Computed values

We ran revPBE on an atomically thin sheet of Br1 C4 I3 Y4 (remark: doubtful) and found that its vacuum work function is 4.2 eV. We ran LDA on the (10-10) surface of hexagonal In1 Sc2 [P6_3/mmc] (17.3 Å film) and found that its vacuum work function is 3.5 eV. When a Bi_Te (q = 0) center (next to 2 Bi and 1 Sb) in a sheet of Bi1 Sb1 Te3 (20-atom cell) is calculated with SCAN (remark: doubtful), the vacuum work function is 5.3 eV. We ran LDA on a sheet of AgSb2AlSe5 [P3m1] (2 layers) (remark: doubtful) and found that its vacuum work function is 4.2 eV. When the (110) surface of orthorhombic Ni1 Ru3 [Cmc2_1] (4.5 Å film) is calculated with GGA-PBE, the vacuum work function is 4.8 eV. When a sheet of rhombohedral ZnIn2S4 [R3m] (1 layer) is calculated with r2SCAN+rVV10 (remark: doubtful), the vacuum work function is 4.0 eV. When the (0001) surface of rhombohedral Ga2 Li3 [R-3m] (9.2 Å film) is calculated with LDA, the vacuum work function is 4.2 eV. We ran GGA-PBE on the (001) surface of rock-salt terbium nitride (4.9 Å film) and found that its vacuum work function is 1.9 eV. We ran GGA-PBEsol on the (100) surface of tetragonal As2 Cu1 Ni1 Sr1 [I-4m2] (8.3 Å film) and found that its vacuum work function is 3.8 eV. We ran GGA-PBE on the (110) surface of tetragonal NbP (niobium phosphide) [I4_1md] (10.5 Å film) and found that its vacuum work function is 3.6 eV. When the (0001) surface of hexagonal Au1 Mg3 [P6_3/mmc] (8.5 Å film) is calculated with r2SCAN+rVV10, the vacuum work function is 3.3 eV. We ran GGA-PBEsol on the (10-10) surface of hexagonal Al1 N1 W2 [P6_3/mmc] (12.3 Å film) and found that its vacuum work function is 4.3 eV. We ran vdW-DF-C09 on an atomically thin sheet of orthorhombic Br1 Cl1 O1 V1 [Imm2] (3 layers) (remark: doubtful) and found that its vacuum work function is 5.5 eV. When the (110) surface of fluorite-type nickel disilicide (9.6 Å film) is calculated with revPBE, the vacuum work function is 4.6 eV. Experimentally, NiSi2 (Fm-3m) has a work function of 5.03 eV. When the (010) surface of NbMo5 [Cmmm] (8.9 Å film) is calculated with GGA-PBE, the vacuum work function is 4.6 eV. We ran GGA-PBEsol on the (010) surface of orthorhombic TiAs2 (titanium diarsenide) [Pnnm] (16.4 Å film) and found that its vacuum work function is 4.8 eV. When the (10-10) surface of HfSi [P63/mmc] (15.9 Å film) is calculated with GGA-PBEsol, the vacuum work function is 4.5 eV. We ran GGA-PBEsol on an atomically thin sheet of Nb3 S8 Sn1 and found that its vacuum work function is 5.4 eV. When the (110) surface of Heusler MnNi2Ge [Fm-3m] (4.0 Å film) is calculated with LDA, the vacuum work function is 4.2 eV. We ran GGA-PBE on a (100)-oriented film of InBi (indium bismuthide) (about 12 Å thick, with As for the outermost Bi) and found that its vacuum work function is 4.2 eV. We ran BLYP+D3 on a Sn_Sb center in a sheet of Bi1 Sb1 Se1 Te2 (1 in 4) (remark: doubtful) and found that its vacuum work function is 4.6 eV. We ran r²SCAN on the (001) surface of orthorhombic Co1 P1 W1 [Pnma] (6.7 Å film) and found that its vacuum work function is 4.3 eV. When the (010) surface of MnP-type palladium monogermanide [Pnma] (5.4 Å film) is calculated with GGA-PBE, the vacuum work function is 4.2 eV. We ran r²SCAN on the (001) surface of δ-hafnium nitride (6.7 Å film) (remark: doubtful: the k-mesh, or the interpolation on it, may be too coarse) and found that its vacuum work function is 2.0 eV. In the lab, HfN (Fm-3m) shows a work function of 3.7 eV.